- Nb (columbium), (001)-oriented surface, film thickness 9.9 Å: rev-vdW-DF2 (remark: doubtful: it includes the strain energy of another functional's geometry) surface formation energy 2.61 J/m²; vs measured: Nb (Im-3m): mean surface energy = 2.1 J/m² (high temperature, near melting point)
- CoNiAl2 in Pmma, (100)-oriented surface, film thickness 4.0 Å: PET-OMat-S (machine-learned potential) surface formation energy 1.80 J/m²
- MnSb (manganese monoantimonide) in P63/mmc, (10-10)-oriented surface, film thickness 6.9 Å: vdW-DF2 (remark: doubtful: it includes the strain energy of another functional's geometry) surface formation energy 0.45 J/m²
- GaBSb2 in R3m, (11-20)-oriented surface, film thickness 6.0 Å: PBEsol surface formation energy 0.48 J/m²
- Sn2SbCl in R-3m, (11-20)-oriented surface, film thickness 6.7 Å: PBE surface formation energy 0.40 J/m²
- In5As4Sb in R3m, (11-20) surface, 4.4 Å film: PBEsol surface formation energy 0.42 J/m²
- MnP-type nickel monosilicide in Pnma, (100)-oriented surface, film thickness 12.8 Å: PBE+D2 (remark: doubtful: it includes the strain energy of another functional's geometry) surface formation energy 2.68 J/m²
- NiSe in R3m, (11-20) surface, 19.7 Å film: PBE (remark: doubtful: it includes the strain energy of another functional's geometry) surface formation energy 0.46 J/m²
- GaAlN2 in P4/mmm, (110)-oriented surface, film thickness 12.4 Å: PBE+D3(BJ) (remark: doubtful: it includes the strain energy of another functional's geometry) surface formation energy 1.66 J/m²
- LiMg7 in P-6m2, (11-20)-oriented surface, film thickness 6.3 Å: MACE-MPA-0 (machine-learned potential) surface formation energy 0.68 J/m²
- VTiO4 in Cmmm, (010)-oriented surface, film thickness 9.8 Å: SevenNet-0 (machine-learned potential) surface formation energy 0.49 J/m²
- In5P3Sb2 in R3m, (11-20) surface, 4.3 Å film: PET-OMAD-S (machine-learned potential) surface formation energy 0.44 J/m²
- CeCo2Si2 in I4/mmm, (100)-oriented surface, film thickness 5.8 Å: PET-OMat-S (machine-learned potential) surface formation energy 1.78 J/m²
- rock-salt TiC in Fm-3m, (001) surface, 4.3 Å film: SevenNet-0 (machine-learned potential) surface formation energy 1.89 J/m²; vs measured: TiC (Fm-3m): mean surface energy = 1.19 J/m² (polycrystal)
- 2H-gallium monophosphide, (11-20)-oriented surface, film thickness 3.8 Å: PBEsol surface formation energy 0.66 J/m²; vs measured: GaP (F-43m): surface energy = 0.94 J/m² ((110) face, fracture energy, fracture experiments)
- ZrTiO4 (zirconium titanate) in C2/m, (100)-oriented surface, film thickness 10.3 Å: rigid-ion Morse (force field) surface formation energy 1.63 J/m²
- Ba3Zn2As4 in C2/m, (010)-oriented surface, film thickness 6.8 Å: PET-OMat-S+D3(BJ) (machine-learned potential) surface formation energy 0.78 J/m²
- TiW in Cmmm, (100)-oriented surface, film thickness 7.9 Å: r2SCAN surface formation energy 2.75 J/m²
- Heusler TiCo2Mn, (110)-oriented surface, film thickness 4.1 Å: r2SCAN (remark: doubtful: it includes the strain energy of another functional's geometry) surface formation energy 2.53 J/m²
- zinc-blende ZnS in F-43m, (110) surface, 9.6 Å film: MACE-MPA-0+D3(BJ) (machine-learned potential) surface formation energy 0.71 J/m²
- ZnPtAs2 in R3m, (11-20)-oriented surface, film thickness 8.2 Å: PBE surface formation energy 0.20 J/m²
- Ru2GeSi in P21, (001) surface, 14.3 Å film: PET-MAD-S 1.6 (machine-learned potential) surface formation energy 2.34 J/m²
- CdTe (cadmium(II) telluride), (110)-oriented surface, film thickness 6.9 Å: vdW-DF (remark: doubtful: it includes the strain energy of another functional's geometry) surface formation energy 0.31 J/m²
- Sc2Ta2GaAs in F222, (110) surface, 6.8 Å film: MACE-MPA-0 (machine-learned potential) surface formation energy 1.44 J/m²